Simulation summary

r2SCAN+rVV10 shifted to the HSE06 gap gives Rb4Cu2BiSb in Amm2, orthorhombic a computed offset of the absorption onset above the band gap of 0.61 eV, a direct-transition absorption onset at α = 10 × 10⁴ cm⁻¹ of 2.34 eV, an α_direct at λ = 589 nm of 1.7 per μm and an ideal PCE at 0.5 μm absorber thickness (direct transitions only) of 16.1 %.
r2SCAN+rVV10 shifted to the HSE06 gap predicts that Na3CePr2S6 in C2/m, monoclinic (remark: 4f levels left out) has a computed offset of the absorption onset above the band gap of 0.23 eV, a direct-transition absorption onset at α = 10 × 10⁴ cm⁻¹ of 5.27 eV, an α_direct at λ = 589 nm of 0.00 per μm and an ideal PCE at 0.5 μm absorber thickness (direct transitions only) of 4.7 %.
r2SCAN shifted to the HSE06 gap gives K2NaHgF6 in P2_1/c, monoclinic a computed offset of the absorption onset above the band gap of 0.02 eV, a direct-transition absorption onset at α = 10 × 10⁴ cm⁻¹ of 1.49 eV, an α_direct at λ = 589 nm of 0.00 per μm and an ideal PCE at 0.5 μm absorber thickness (direct transitions only) of 17.9 %.
r2SCAN+rVV10 shifted to the HSE06 gap gives K4La3PuS8 in R-3m, rhombohedral a computed offset of the absorption onset above the band gap of 0.32 eV, a direct-transition absorption onset at α = 10 × 10⁴ cm⁻¹ of 4.34 eV, an α_direct at λ = 589 nm of 0.00 per μm and an ideal PCE at 0.5 μm absorber thickness (direct transitions only) of 4.0 %.
r2SCAN shifted to the HSE06 gap predicts that RbAmO2 in R-3m, rhombohedral has a computed offset of the absorption onset above the band gap of 0.05 eV, a direct-transition absorption onset at α = 10 × 10⁴ cm⁻¹ of 2.50 eV, an α_direct at λ = 589 nm of 0.00 per μm and an ideal PCE at 0.5 μm absorber thickness (direct transitions only) of 16.9 %.
r2SCAN+rVV10 shifted to the HSE06 gap predicts that CsTlAs in C2/m has a computed offset of the absorption onset above the band gap of 0.39 eV, a direct-transition absorption onset at α = 10 × 10⁴ cm⁻¹ of 0.99 eV, an α_direct at λ = 589 nm of 19 per μm and an ideal PCE at 0.5 μm absorber thickness (direct transitions only) of 7.4 %.
r2SCAN+rVV10 shifted to the HSE06 gap gives KCuI2Br6 in P-1, triclinic a computed offset of the absorption onset above the band gap of 0.18 eV, a direct-transition absorption onset at α = 10 × 10⁴ cm⁻¹ of 0.87 eV and an ideal PCE at 0.5 μm absorber thickness (direct transitions only) of 14.1 %.
r2SCAN+rVV10 shifted to the HSE06 gap predicts that Cs2SrCaBi2 in P-4m2 has a computed offset of the absorption onset above the band gap of 0.28 eV, a direct-transition absorption onset at α = 10 × 10⁴ cm⁻¹ of 2.27 eV, an α_direct at λ = 589 nm of 3.8 per μm and an ideal PCE at 0.5 μm absorber thickness (direct transitions only) of 21.4 %.
r2SCAN shifted to the HSE06 gap gives La5Si3O13 in P63/m a computed offset of the absorption onset above the band gap of 0.38 eV, a direct-transition absorption onset at α = 10 × 10⁴ cm⁻¹ of 0.89 eV, an α_direct at λ = 589 nm of 7.8 per μm and an ideal PCE at 0.5 μm absorber thickness (direct transitions only) of 10.0 %.
r2SCAN+rVV10 shifted to the HSE06 gap predicts that Tl2BeGeTe4 in I-42m has a computed offset of the absorption onset above the band gap of 0.44 eV, a direct-transition absorption onset at α = 10 × 10⁴ cm⁻¹ of 1.76 eV, an α_direct at λ = 589 nm of 21 per μm and an ideal PCE at 0.5 μm absorber thickness (direct transitions only) of 18.1 %.
r2SCAN shifted to the HSE06 gap gives RuGa3 in P42/mnm a computed offset of the absorption onset above the band gap of 0.49 eV, a direct-transition absorption onset at α = 10 × 10⁴ cm⁻¹ of 1.61 eV, an α_direct at λ = 589 nm of 12 per μm and an ideal PCE at 0.5 μm absorber thickness (direct transitions only) of 16.9 %.
r2SCAN shifted to the HSE06 gap gives Li2PaRuO6 in R-3, rhombohedral a computed offset of the absorption onset above the band gap of 0.35 eV, a direct-transition absorption onset at α = 10 × 10⁴ cm⁻¹ of 2.94 eV, an α_direct at λ = 589 nm of 0.00 per μm and an ideal PCE at 0.5 μm absorber thickness (direct transitions only) of 8.2 %.
r2SCAN shifted to the HSE06 gap predicts that LaRhSe3 in Pnma, orthorhombic has a computed offset of the absorption onset above the band gap of 0.30 eV, a direct-transition absorption onset at α = 10 × 10⁴ cm⁻¹ of 1.36 eV, an α_direct at λ = 589 nm of 43 per μm and an ideal PCE at 0.5 μm absorber thickness (direct transitions only) of 19.6 %.
r2SCAN+rVV10 shifted to the HSE06 gap predicts that WMoSe2S2 in P-3m1, trigonal has a computed offset of the absorption onset above the band gap of 0.72 eV and a direct-transition absorption onset at α = 10 × 10⁴ cm⁻¹ of 2.12 eV.
r2SCAN+rVV10 shifted to the HSE06 gap gives CoTeBr in R3m, rhombohedral a computed offset of the absorption onset above the band gap of 1.02 eV, a direct-transition absorption onset at α = 10 × 10⁴ cm⁻¹ of 2.67 eV, an α_direct at λ = 589 nm of 0.00 per μm and an ideal PCE at 0.5 μm absorber thickness (direct transitions only) of 6.1 %.
r2SCAN+rVV10 shifted to the HSE06 gap predicts that CsGdTe2 in R-3m has a computed offset of the absorption onset above the band gap of 0.39 eV, a direct-transition absorption onset at α = 10 × 10⁴ cm⁻¹ of 2.73 eV, an α_direct at λ = 589 nm of 0.28 per μm and an ideal PCE at 0.5 μm absorber thickness (direct transitions only) of 14.3 %.
r2SCAN shifted to the HSE06 gap gives AgCrGeS3 in Cmcm, orthorhombic a computed offset of the absorption onset above the band gap of 0.37 eV, a direct-transition absorption onset at α = 10 × 10⁴ cm⁻¹ of 1.98 eV, an α_direct at λ = 589 nm of 12 per μm and an ideal PCE at 0.5 μm absorber thickness (direct transitions only) of 20.2 %.
r2SCAN shifted to the HSE06 gap predicts that Rb3AcPu2O9 in P-3m1, trigonal has a computed offset of the absorption onset above the band gap of 0.06 eV, a direct-transition absorption onset at α = 10 × 10⁴ cm⁻¹ of 3.75 eV, an α_direct at λ = 589 nm of 0.00 per μm and an ideal PCE at 0.5 μm absorber thickness (direct transitions only) of 7.7 %.
r2SCAN+rVV10 shifted to the HSE06 gap gives Rb4BeAs2 in R-3m, rhombohedral a computed offset of the absorption onset above the band gap of 0.89 eV, a direct-transition absorption onset at α = 10 × 10⁴ cm⁻¹ of 2.66 eV, an α_direct at λ = 589 nm of 0.43 per μm and an ideal PCE at 0.5 μm absorber thickness (direct transitions only) of 12.2 %.
r2SCAN shifted to the HSE06 gap gives Ni2W(CN)8 in I4/mcm, tetragonal a computed offset of the absorption onset above the band gap of 0.20 eV, a direct-transition absorption onset at α = 10 × 10⁴ cm⁻¹ of 4.14 eV, an α_direct at λ = 589 nm of 0.00 per μm and an ideal PCE at 0.5 μm absorber thickness (direct transitions only) of 6.5 %.
r2SCAN shifted to the HSE06 gap gives NaPd2S3 in P-3m1, trigonal a computed offset of the absorption onset above the band gap of 0.16 eV, a direct-transition absorption onset at α = 10 × 10⁴ cm⁻¹ of 1.64 eV, an α_direct at λ = 589 nm of 22 per μm and an ideal PCE at 0.5 μm absorber thickness (direct transitions only) of 27.2 %.
r2SCAN+U+rVV10 shifted to the HSE06 gap predicts that KAgCoCl6 in C2 has a computed offset of the absorption onset above the band gap of 0.20 eV, a direct-transition absorption onset at α = 10 × 10⁴ cm⁻¹ of 1.96 eV, an α_direct at λ = 589 nm of 20 per μm and an ideal PCE at 0.5 μm absorber thickness (direct transitions only) of 28.8 %.
r2SCAN+rVV10 shifted to the HSE06 gap predicts that Tl2CaNb2O7 in C2/m, monoclinic has a computed offset of the absorption onset above the band gap of 1.58 eV, a direct-transition absorption onset at α = 10 × 10⁴ cm⁻¹ of 4.16 eV, an α_direct at λ = 589 nm of 0.00 per μm and an ideal PCE at 0.5 μm absorber thickness (direct transitions only) of 0.1 %.
r2SCAN+rVV10 shifted to the HSE06 gap gives Tl4AtBr3 in Cmmm, orthorhombic a computed offset of the absorption onset above the band gap of 0.22 eV, a direct-transition absorption onset at α = 10 × 10⁴ cm⁻¹ of 3.42 eV, an α_direct at λ = 589 nm of 0.00 per μm and an ideal PCE at 0.5 μm absorber thickness (direct transitions only) of 10.5 %.